Crystal  Symmetry  System  Functional  Remark  Isotropic ¹³⁷Ba hyperfine coupling a [MHz]  Anisotropic ¹³⁷Ba hyperfine parameter b (A∥ = a + 2b) [MHz]
monoclinic HfO2  P21/c  Ba on Hf's site next to Ta on Hf's site, charge 0, spin 1/2, about C1 symmetry, nucleus: Ba with 8 O at 2.41 to 3.28 Å, part of the defect, 4.42 Å from the atom with the most spin  r2SCAN on HSE06 geometries  this charge is never the stable one; the isotropic part lacks core polarization  93.1  30.2